First-principles data

1. low-density amorphous InGaZnO<sub>4</sub> (5.24 g/cm³), In atom (neighbours O at 2.10, 2.14, 2.15 and 2.24 Å; nearest metal Zn at 3.09 Å; 2.32 Å from the defect) with the most spin in its sphere at an O vacancy (charge +1; the missing O was bonded to 1 In, 1 Ga and 1 Zn; nearest metals In at 2.3 Å, Zn at 2.6 Å, Zn at 2.8 Å, Ga at 2.9 Å and In at 3.1 Å): r2SCAN meta-GGA (remark: a learned potential made the glass; it may ionize in a larger cell; this form is never the stable one in HSE06) integrated s spin density within the atom's PAW sphere 0.166 electrons, α minus β p-electron population in the atom's PAW sphere 0.066 electrons, d-orbital spin population in the atom's PAW sphere 0.001 electrons